First-principles data

| Crystal | System | Method | Remark | Result |
|---|---|---|---|---|
| reaction Co(SiCl₃)(CO)₃(g) + e⁻ → Co(CO)₃⁺(g) + SiCl₃⁻(g) + e⁻ | - | B2GP-PLYP-D3(BJ)//ωB97X-D3(BJ) | not checked against measurements | thermochemical threshold energy at 0 K 8.08 eV |
| gas-phase reaction Si(NMe2)3(StBu) → Si(NMe2)3 + StBu | - | PBE0-D3(BJ) | - | Si-S distance to the leaving ligand in the reactant 2.150 Å; total Wiberg-Mayer bond order to the leaving ligand 0.89; relaxed force constant of the bond that breaks 211 N/m; Bader charge on the leaving ligand in the reactant -0.71 e; electronic dissociation energy to unrelaxed fragments 389 kJ/mol |
| amorphous In-Ga-Zn oxide (In:Ga:Zn = 1:1:4) | Zn atom (neighbours O at 1.85, 1.89 and 1.92 Å; nearest metal Zn at 2.77 Å; 2.44 Å from the defect) at an O vacancy (charge +2; the missing O was bonded to 1 In and 3 Zn; nearest metals Zn at 2.4 Å, Zn at 2.4 Å, Zn at 2.4 Å, In at 2.6 Å and Zn at 3.1 Å) | HSE06 ΔSCF on r2SCAN geometries | not checked against measurements; a learned potential made the glass; includes a lasting rearrangement of the glass; without the cell's charged background, about 0.2 eV higher per unit of positive charge | core-level Zn 2p binding-energy shift (relative to its element's mean in the defect-free film) 0.73 eV |
| c-indium sesquioxide | Mn-on-In substitution, charge +1, spin 3/2, on the In site with 6 O at a mean 2.18 Å, about S6 symmetry, nucleus: In with 6 O at 2.11 to 2.22 Å, 3.82 Å from the atom with the most spin, mean of 6 alike | DD-PBE0 on HSE06 geometries | - | quadrupole coupling eQVzz/h of ¹¹⁵In -137 MHz; net spin on the atom (in its Voronoi cell) 0.001 electrons |
| β-trisilicon tetranitride | complex formed by a B-on-Si substitution and a N vacancy, charge -1, spin 1/2, on the N site with 3 Si at a mean 1.73 Å, about Cs symmetry, nucleus: Si with 3 N at 1.81 to 1.83 Å, with the most spin, mean of 2 alike | hybrid DFT (HSE06) | this charge is never the stable one | net spin on the atom (in its Voronoi cell) 0.302 electrons; net s spin on the atom (in its PAW sphere) 0.101 electrons; net p spin on the atom (in its PAW sphere) 0.079 electrons; net d spin on the atom (in its PAW sphere) 0.002 electrons |
| Ni substituting for Al at the Σ5 (210)[001] symmetric tilt grain boundary in L1_2-Al₃Sc | solute coverage of one atom per 1.12 nm² | RPBE | not checked against measurements | Rice-Wang change in the work of separation per solute atom (negative if embrittling) (solute left where the cleavage finds it) 1.11 eV |
| interstitial O at the Σ5 (310)[001] symmetric tilt grain boundary in CsCl-type RuAl | 1.18 solute atoms per nm² | DFT (PBEsol) | not checked against measurements | segregation energy from the same sort of site in bulk RuAl (negative if bound) (most stable site) -1.73 eV |
| gaseous GeMe3(NH2) | name: aminotrimethylgermane | binary-encounter-Bethe (BEB) theory on Hartree-Fock orbitals with an ωB97M-V threshold | not checked against measurements | electron-impact ionization rate coefficient (Maxwellian electrons, kT = 2 eV) 3.4e-16 m³/s; electron-impact ionization rate coefficient (Maxwellian electrons, kT = 3 eV) 2.8e-15 m³/s; electron-impact ionization rate coefficient (Maxwellian electrons, kT = 5 eV) 1.9e-14 m³/s; electron-impact ionization rate coefficient (Maxwellian electrons, kT = 10 eV) 1e-13 m³/s |
| 4H-carborundum | complex formed by an interstitial O atom and an interstitial O atom, 4H polytype, charge -1, spin 1/2, about C1 symmetry, nucleus: C with 4 Si at 1.86 to 1.90 Å, 2.92 Å from the atom with the most spin | r2SCAN on HSE06 geometries | this charge is never the stable one | net spin on the atom (in its Voronoi cell) 0.031 electrons |
| gallium monophosphide | S-on-P substitution, defect charge +1, concentration 1e20 cm⁻³, carrier-phonon scattering not included | PBEsol (partly with r2SCAN force constants) + T-matrix and Boltzmann transport | the same calculation in r2SCAN missed its lab check on dopants that give free carriers; the defect's scattering is probably a little low | mean phonon-defect scattering rate (0.5 THz) 0.0011 ns⁻¹; mean phonon-defect scattering rate (1 THz) 0.022 ns⁻¹; mean phonon-defect scattering rate (1.5 THz) 0.19 ns⁻¹; mean phonon-defect scattering rate (2 THz) 1.6 ns⁻¹; mean phonon-defect scattering rate (3 THz) 16 ns⁻¹ |
| gaseous WO2 | - | PBE0-D3(BJ) | - | W-O distance (centre to ligand) 1.678 Å; intrinsic atomic orbital charge on the central W 1.04 e; Bader charge on the central W 1.71 e |
| the gas-phase dissociative electron attachment e⁻ + TaOF3 → TaF3 + O⁻ | - | B2GP-PLYP-D3(BJ)//ωB97X-D3(BJ) | not checked against measurements | thermochemical threshold energy at 0 K 6.70 eV |
| Hf in place of one Cu atom 3.6 Å below the Cu(100) surface | - | r2SCAN+rVV10 on rescaled rev-vdW-DF2 geometries | the same calculation in rev-vdW-DF2 missed its lab check on pure metals | substitution energy (Hf taken from solid Hf, Cu returned to solid Cu) 0.39 eV; segregation energy (from the like site 5.4 Å deep, negative if this site is favored) 0.10 eV |
| gas-phase reaction GeCl2(OMe2) → GeCl2 + Me2O | - | PBE0-D3(BJ) | not checked against measurements | bond dissociation enthalpy at 298 K 61.7 kJ/mol; reaction entropy at 298 K and 1 bar 147 J/(mol K) |
| amorphous indium gallium zinc oxide with an atomic ratio of In:Ga:Zn = 5:1:6 | O atom (bonded to 3 In and 1 Ga at 1.82 to 2.52 Å), undefected host, quenched structure no. 1 | LAK on r2SCAN geometries | such values missed their lab check; a learned potential made the glass | quadrupole coupling C_Q of ¹⁷O -3.95 MHz |
| monolayer NbOBr₂ (NbOI₂ type) | biaxial strain ε = +4%, uniform polarization switching, fixed cell | r2SCAN+rVV10 | not checked against measurements | switching barrier 170.38 meV per 8-atom cell |